{"formula": "BaPtSn3", "sg": "I4mm", "case": "DFT-r2SCAN optimised crystal structure", "xc": "LAK + Boltzmann transport with a constant mean free path", "remark": "the same calculation in r2SCAN missed its lab check", "single-band carrier concentration at 295 K from the absolute value of the mean RH [×10²² cm⁻³]": 2.41, "μH(295 K) per nm of mean free path [cm²/(V s)]": 1.21}
{"formula": "SrIn2", "sg": "P63/mmc", "case": "DFT-r2SCAN optimised crystal structure", "xc": "PBEsol + Boltzmann transport with a constant mean free path", "remark": "the same calculation in r2SCAN missed its lab check; the mean Hall coefficient's sign depends on the scattering that is assumed; may not be converged; so anisotropic that a polycrystal's value can lie far from the mean", "single-band carrier concentration at 295 K from the absolute value of the mean RH [×10²² cm⁻³]": 0.200, "μH(295 K) per nm of mean free path [cm²/(V s)]": 4.66}
{"formula": "YIr3B2", "sg": "P6/mmm", "case": "DFT-r2SCAN optimised crystal structure", "xc": "HSE06 + Boltzmann transport with a constant mean free path", "remark": "the same calculation in r2SCAN missed its lab check; so anisotropic that a polycrystal's value can lie far from the mean", "single-band carrier concentration at 295 K from the absolute value of the mean RH [×10²² cm⁻³]": 5.85, "μH(295 K) per nm of mean free path [cm²/(V s)]": 0.567}
{"formula": "CrB-type ZrPd", "case": "crystal structure from r2SCAN, cell edges a, c, b in order of increasing length", "xc": "HSE06 + Boltzmann transport with a constant mean free path", "remark": "the same calculation in r2SCAN missed its lab check; the lattice has imaginary phonons at 295 K in one or more functionals", "single-band carrier concentration at 295 K from the absolute value of the mean RH [×10²² cm⁻³]": 2.52, "μH(295 K) per nm of mean free path [cm²/(V s)]": 1.34}
{"formula": "KNi2In9", "sg": "P6/mmm", "case": "DFT-r2SCAN optimised crystal structure", "xc": "r2SCAN + SOC + Boltzmann transport with a constant mean free path", "remark": "the same calculation in r2SCAN missed its lab check", "single-band carrier concentration at 295 K from the absolute value of the mean RH [×10²² cm⁻³]": 10.8, "μH(295 K) per nm of mean free path [cm²/(V s)]": 0.249}
{"formula": "Ni3Ti-type HfPt3", "case": "DFT-r2SCAN optimised crystal structure", "xc": "LAK + Boltzmann transport with a constant mean free path", "remark": "the same calculation in r2SCAN missed its lab check", "single-band carrier concentration at 295 K from the absolute value of the mean RH [×10²² cm⁻³]": 0.835, "μH(295 K) per nm of mean free path [cm²/(V s)]": 1.06}
{"formula": "Zr2Ga3", "sg": "Fdd2", "case": "r2SCAN cell and atomic positions, with b > a > c", "xc": "r2SCAN + Boltzmann transport with a constant mean free path", "remark": "this method missed its lab check", "single-band carrier concentration at 295 K from the absolute value of the mean RH [×10²² cm⁻³]": 1.34, "μH(295 K) per nm of mean free path [cm²/(V s)]": 2.38}
{"formula": "YIrSi3", "sg": "I4mm", "case": "DFT-r2SCAN optimised crystal structure", "xc": "HSE06 + Boltzmann transport with a constant mean free path", "remark": "the same calculation in r2SCAN missed its lab check", "single-band carrier concentration at 295 K from the absolute value of the mean RH [×10²² cm⁻³]": 6.62, "μH(295 K) per nm of mean free path [cm²/(V s)]": 0.447}
{"formula": "enargite-type Cu3SbS4", "case": "structure relaxed with r2SCAN, axes chosen so that a > b > c", "xc": "LAK + Boltzmann transport with a constant mean free path", "remark": "the same calculation in r2SCAN missed its lab check; its Fermi surface is small, so slight doping could change this greatly; it has a gap, or nearly one, in some functional, so may be no metal", "single-band carrier concentration at 295 K from the absolute value of the mean RH [×10²² cm⁻³]": 0.000865, "μH(295 K) per nm of mean free path [cm²/(V s)]": 16.7}
{"formula": "BaNi12B6", "sg": "R-3m", "case": "DFT-r2SCAN optimised crystal structure", "xc": "HSE06 + Boltzmann transport with a constant mean free path", "remark": "the same calculation in r2SCAN missed its lab check", "single-band carrier concentration at 295 K from the absolute value of the mean RH [×10²² cm⁻³]": 7.37, "μH(295 K) per nm of mean free path [cm²/(V s)]": 0.486}
{"formula": "BaTaSe3", "sg": "P63/mmc", "case": "DFT-r2SCAN optimised crystal structure", "xc": "r2SCAN + Boltzmann transport with a constant mean free path", "remark": "this method missed its lab check; without dispersion, so weakly bound layers or chains may lie too far apart; so anisotropic that a polycrystal's value can lie far from the mean", "single-band carrier concentration at 295 K from the absolute value of the mean RH [×10²² cm⁻³]": 0.238, "μH(295 K) per nm of mean free path [cm²/(V s)]": 5.28}
{"formula": "Ca3Rh8B6", "sg": "Fmmm", "case": "r2SCAN structure, axes a < b < c", "xc": "PBEsol + Boltzmann transport with a constant mean free path", "remark": "the same calculation in r2SCAN missed its lab check", "single-band carrier concentration at 295 K from the absolute value of the mean RH [×10²² cm⁻³]": 1.82, "μH(295 K) per nm of mean free path [cm²/(V s)]": 1.65}
{"formula": "delta-zirconium dihydride", "case": "DFT-r2SCAN optimised crystal structure", "xc": "PBEsol + Boltzmann transport with a constant mean free path", "remark": "the same calculation in r2SCAN missed its lab check; the lattice has imaginary phonons at 295 K in one or more functionals", "single-band carrier concentration at 295 K from the absolute value of the mean RH [×10²² cm⁻³]": 4.87, "μH(295 K) per nm of mean free path [cm²/(V s)]": 0.966}
{"formula": "MoSi2-type Zr2Pd", "sg": "I4/mmm", "case": "DFT-r2SCAN optimised crystal structure", "xc": "r2SCAN + SOC + Boltzmann transport with a constant mean free path", "remark": "the same calculation in r2SCAN missed its lab check", "single-band carrier concentration at 295 K from the absolute value of the mean RH [×10²² cm⁻³]": 4.57, "μH(295 K) per nm of mean free path [cm²/(V s)]": 1.07}
{"formula": "ScRuP", "sg": "P-62m", "case": "DFT-r2SCAN optimised crystal structure", "xc": "PBEsol + Boltzmann transport with a constant mean free path", "remark": "the same calculation in r2SCAN missed its lab check; so anisotropic that a polycrystal's value can lie far from the mean", "single-band carrier concentration at 295 K from the absolute value of the mean RH [×10²² cm⁻³]": 0.413}
{"formula": "D019 ZrNi3", "case": "DFT-r2SCAN optimised crystal structure", "xc": "HSE06 + Boltzmann transport with a constant mean free path", "remark": "the same calculation in r2SCAN missed its lab check; so anisotropic that a polycrystal's value can lie far from the mean", "single-band carrier concentration at 295 K from the absolute value of the mean RH [×10²² cm⁻³]": 4.97, "μH(295 K) per nm of mean free path [cm²/(V s)]": 0.498}
{"formula": "HfNiSi", "sg": "Pnma", "case": "r2SCAN-optimized geometry with lattice parameters b < a < c", "xc": "r2SCAN + Boltzmann transport with a constant mean free path", "remark": "this method missed its lab check; the bands' parts of the mean Hall coefficient nearly cancel, so unequal scattering could change even its sign", "single-band carrier concentration at 295 K from the absolute value of the mean RH [×10²² cm⁻³]": 0.176, "μH(295 K) per nm of mean free path [cm²/(V s)]": 3.15}
{"formula": "CaPtSi", "sg": "P21/c", "case": "r2SCAN-optimized geometry with lattice parameters b < a < c", "xc": "LAK + Boltzmann transport with a constant mean free path", "remark": "the same calculation in r2SCAN missed its lab check", "single-band carrier concentration at 295 K from the absolute value of the mean RH [×10²² cm⁻³]": 2.26, "μH(295 K) per nm of mean free path [cm²/(V s)]": 0.718}
{"formula": "gamma-titanium monohydride", "sg": "P42/mmc", "case": "DFT-r2SCAN optimised crystal structure", "xc": "HSE06 + Boltzmann transport with a constant mean free path", "remark": "the same calculation in r2SCAN missed its lab check; the lattice has imaginary phonons at 295 K in one or more functionals; so anisotropic that a polycrystal's value can lie far from the mean", "single-band carrier concentration at 295 K from the absolute value of the mean RH [×10²² cm⁻³]": 2.24, "μH(295 K) per nm of mean free path [cm²/(V s)]": 1.48}
{"formula": "Heusler LiNi2Sn", "case": "DFT-r2SCAN optimised crystal structure", "xc": "HSE06 + Boltzmann transport with a constant mean free path", "remark": "the same calculation in r2SCAN missed its lab check; the lattice has imaginary phonons at 295 K in one or more functionals", "single-band carrier concentration at 295 K from the absolute value of the mean RH [×10²² cm⁻³]": 65.9, "μH(295 K) per nm of mean free path [cm²/(V s)]": 0.129}
{"formula": "LiIrIn2", "sg": "Fm-3m", "case": "r2SCAN structure", "xc": "r2SCAN + Boltzmann transport with a constant mean free path", "remark": "this method missed its lab check", "single-band carrier concentration at 295 K from the absolute value of the mean RH [×10²² cm⁻³]": 8.75, "μH(295 K) per nm of mean free path [cm²/(V s)]": 0.731}
{"formula": "HfIrSn", "sg": "P-62m", "case": "DFT-r2SCAN optimised crystal structure", "xc": "r2SCAN + SOC + Boltzmann transport with a constant mean free path", "remark": "the same calculation in r2SCAN missed its lab check; so anisotropic that a polycrystal's value can lie far from the mean; numerically unsure, as it hardly conducts in one direction", "single-band carrier concentration at 295 K from the absolute value of the mean RH [×10²² cm⁻³]": 0.0942}
{"formula": "CaAu2Ge2", "sg": "I4/mmm", "case": "DFT-r2SCAN optimised crystal structure", "xc": "r2SCAN + SOC + Boltzmann transport with a constant mean free path", "remark": "the same calculation in r2SCAN missed its lab check", "single-band carrier concentration at 295 K from the absolute value of the mean RH [×10²² cm⁻³]": 7.96, "μH(295 K) per nm of mean free path [cm²/(V s)]": 0.534}
{"formula": "Re2P", "sg": "Pnma", "case": "r2SCAN structure, axes b < a < c", "xc": "r2SCAN + Boltzmann transport with a constant mean free path", "remark": "this method missed its lab check", "single-band carrier concentration at 295 K from the absolute value of the mean RH [×10²² cm⁻³]": 7.37, "μH(295 K) per nm of mean free path [cm²/(V s)]": 0.650}